Computed values

| compound | theory | remark | Eth (thermochemical, 0 K) [eV] |
|---|---|---|---|
| gas-phase dissociative ionization e⁻ + PH2(NEtMe) → PH2⁺ + NEtMe + 2 e⁻ | PBE0-D3(BJ)//ωB97X-D3(BJ) | not checked against measurements | 12.63 |
| electron-impact cracking of TaOF₃ gas to TaF₃⁺ + O + 2e⁻ | B2GP-PLYP-D3(BJ)//ωB97X-D3(BJ) | not checked against measurements | 16.27 |
| VF(g) + e⁻ → V(g) + F⁻(g) | B2GP-PLYP-D3(BJ)//ωB97X-D3(BJ) | not checked against measurements; a ground state's spin is unsure | 2.12 |
| the gas-phase dissociative electron attachment e⁻ + Cr(CO)6 → Cr(CO)5⁻ + CO | B2GP-PLYP-D3(BJ)//ωB97X-D3(BJ) | not checked against measurements; spin-contaminated | 0.26 |